First-principles data

wurtzite-type ZnO with beryllium substituted on 41.7% of the cation sites, zero pressure, single Zn28Be20O48 SQS realization, lowest switching path found with all atoms free to move independently, 48 f.u. | HSE06 on r2SCAN+rVV10 geometries (remark: not checked against measurements) | switching barrier 33.2 meV per formula unit
wurtzite AlN with In on 16.7% of the cation sites, (0001) film at +1% biaxial strain, one quasi-random Al40In8N48 cell, uniform polarization reversal through the layered hexagonal structure | r2SCAN+rVV10 (remark: not checked against measurements) | switching barrier 436.1 meV per formula unit | energy of the reversed state relative to the start, with the dopants left in place 0.2 meV per formula unit | spontaneous polarization (half the charge switched along c) 125.9 μC/cm²
o-HfO2 (Pca2₁, polar), film orientation (111), biaxial strain -1%, switching mode uniform, path via Pbcm with O through the cation planes | HSE06 on r2SCAN+rVV10 geometries (remark: not checked against measurements) | switching barrier 191.1 meV per formula unit
calcium- and silicon-codoped wurtzite AlN, with 8.33% and 8.33% of cation sites occupied, respectively, (0001) film biaxially strained by +3%, one Al40Ca4Si4N48 SQS, P reversal in 48 f.u., lowest path found, path unconstrained | HSE06 on r2SCAN+rVV10 geometries (remark: not checked against measurements) | switching barrier 66.7 meV per formula unit
wurtzite-type Al0.75Sc0.25N with lanthanum substituted on 16.7% of the cation sites, +1% biaxially strained (0001) film, disorder represented by a single Al28Sc12La8N48 SQS, concerted polarization flip through the flat-layered hexagonal structure | GGA-PBEsol (remark: not checked against measurements) | switching barrier 225.7 meV per formula unit | energy of the reversed state relative to the start, with the dopants left in place -5.2 meV per formula unit | spontaneous polarization (half the charge switched along c) 96.6 μC/cm²
polar orthorhombic (Pca21) HfO2 with Ce on 6.25% of the cation sites, (111) film at +2% biaxial strain, one quasi-random Hf30Ce2O64 cell, uniform polarization reversal with the polar and spacer layers swapping roles | r²SCAN (remark: not checked against measurements; another path to the same state is lower) | switching barrier 35.3 meV per formula unit
polar orthorhombic (Pca21) ZrO2 with La on 3.12% of the cation sites, Gd on 3.12% of the cation sites and compensating vacancies on 1.56% of the O sites, stress-free, one quasi-random Zr30LaGdO63 cell, uniform polarization reversal with the polar and spacer layers swapping roles | HSE06 on r2SCAN+rVV10 geometries (remark: not checked against measurements) | switching barrier 35.2 meV per formula unit
Sn-doped polar orthorhombic ZrO2 (Pca2₁) with Sn on 12.5% of cation sites, cell relaxed to zero stress, single Zr28Sn4O64 SQS, all units switched together through Pbcm, oxygen penetrating the cation planes | DFT-LDA (remark: not checked against measurements) | switching barrier 128.4 meV per formula unit | energy of the reversed state relative to the start, with the dopants left in place 0.2 meV per formula unit | spontaneous polarization (half the charge switched along c) 69.5 μC/cm²
wurtzite-type ZnO with strontium substituted on 16.7% of the cation sites, zero pressure, single Zn40Sr8O48 SQS realization, lowest switching path found with all atoms free to move independently, 48 f.u. | GGA-PBEsol (remark: not checked against measurements) | switching barrier 35.7 meV per formula unit
polar orthorhombic (Pca21) Hf0.5Zr0.5O2 with Ga on 6.25% of the cation sites and compensating vacancies on 1.56% of the O sites, (001) film, -2% biaxial strain, Hf15Zr15Ga2O63 SQS cell, homogeneous polarization switching via the tetragonal phase | GGA-PBEsol (remark: not checked against measurements) | switching barrier 52.0 meV per formula unit | energy of the reversed state relative to the start, with the dopants left in place 36.5 meV per formula unit | spontaneous polarization (half the charge switched along c) 52.9 μC/cm²
Ce-doped polar orthorhombic ZrO2 (Pca2₁) with Ce on 6.25% of cation sites, (001) layer under equibiaxial strain of +1%, one Zr30Ce2O64 special quasi-random cell, domain-wall-free switching with interchange of spacer and polar sublayers | r2SCAN+rVV10 (remark: not checked against measurements) | switching barrier 33.2 meV per formula unit | energy of the reversed state relative to the start, with the dopants left in place 0.0 meV per formula unit | spontaneous polarization (half the charge switched along c) 47.2 μC/cm²
o-HfO2 (Pca2₁, polar) with 1.56% of O sites vacant and uncompensated, (111) film at 0% biaxial strain, Hf32O63 cell, uniform polarization reversal through the tetragonal structure | r²SCAN (remark: not checked against measurements) | switching barrier 82.1 meV per formula unit | energy of the reversed state relative to the start, with the dopants left in place 0.0 meV per formula unit | spontaneous polarization (half the charge switched along c) 52.7 μC/cm²